First-principles data

| Compound | Space group | Functional | Remark | Formation enthalpy [eV atom⁻¹] | experimental value |
|---|---|---|---|---|---|
| NbNi6Sn | P4/mmm, tetragonal | HSE06 | - | -0.19 | - |
| In3Ga3As4P2 | P3m1 | r2SCAN+D3(BJ)-ATM+SOC | - | -0.38 | - |
| Ti2NbAl3 | P-3m1 | mBEEF | - | -0.30 | - |
| Pt3S4TeSe | Cm, monoclinic | r2SCAN+D3(BJ) | - | -0.46 | - |
| PtLiAgSb | F-43m, cubic | vdW-DF3-opt2 | - | -0.34 | - |
| Pb2HgSnSe4 | P2/m | r2SCAN+rVV10 | - | -0.46 | - |
| Au3Pd2 | Immm, orthorhombic | PBEsol | - | -0.09 | - |
| VHfS3Se | P3m1, trigonal | LDA | doubtful: it includes the strain energy of another functional's geometry | -1.29 | - |
| ordered Mg0.4Cd0.2Zn0.4S | I-4m2, tetragonal | LDA | doubtful: it includes the strain energy of another functional's geometry | -1.07 | - |
| MgCdHgTe3 | Cm | r2SCAN | - | -0.60 | - |
| Sr2ZnI6 | C2/m, monoclinic | PET-OMat-S (machine-learned potential) | doubtful: it includes the strain energy of another functional's geometry | -1.38 | - |
| YAuAgIn | F-43m, cubic | r2SCAN | - | -0.61 | - |
| lithium aluminate | P3m1, trigonal | r2SCAN | - | -2.98 | LiAlO2 (phase not stated): formation enthalpy = -284.5 kcal/mol |
| ordered Mg0.4Hg0.6Se0.2Te0.8 | R3m, rhombohedral | r2SCAN | - | -0.54 | - |
| ordered Mg0.5Hg0.5SiP2 | I-4, tetragonal | PBEsol | - | -0.26 | - |
| PtPd3 | I4/mmm | RPA@r2SCAN | - | -0.03 | - |
| ordered Hg0.4Zn0.6S0.8Se0.2 | I-4m2, tetragonal | HSE06 | - | -0.67 | - |
| ordered Hg0.8Zn0.2S0.4Te0.6 | R3m, rhombohedral | HSE06 | - | -0.30 | - |
| In3BP3Sb | Amm2, orthorhombic | PBEsol | - | -0.01 | - |
| ScZn2 | Fd-3m | PBEsol | - | -0.36 | - |
| CsHgF | P4/nmm, tetragonal | PBEsol+D3 | - | -1.79 | - |
| W3Pt6Co2Cu | Cmmm, orthorhombic | optB88-vdW | doubtful: it includes the strain energy of another functional's geometry | -0.16 | - |
| Pt3Pd3GeSi2 | P-62m, hexagonal | HSE06 | - | -0.81 | - |
| In4PN2Sb | Pm | LDA | doubtful: it includes the strain energy of another functional's geometry | 0.00 | - |
| FeCu3 | P4/mmm, tetragonal | PET-OMat-S (machine-learned potential) | doubtful | 0.20 | - |
| BaPtSb | P-6m2, hexagonal | HSE06 | doubtful: it includes the strain energy of another functional's geometry | -1.09 | - |
| hafnium disulfide | Pca21, orthorhombic | AM05 | doubtful: it includes the strain energy of another functional's geometry | -1.42 | - |
| Sc2Al | I4/mmm, tetragonal | PBEsol | - | -0.32 | - |
| Zn2Be3Te5 | I-4m2, tetragonal | r2SCAN+rVV10 | doubtful: it includes the strain energy of another functional's geometry | -0.47 | - |
| KCu2As2 | I4/mmm | r2SCAN | - | -0.27 | - |
| VMnCd | I4mm, tetragonal | HSE06 | - | 0.70 | - |
| Pt2ZnGa2 | P-3m1, trigonal | r2SCAN | - | -0.63 | - |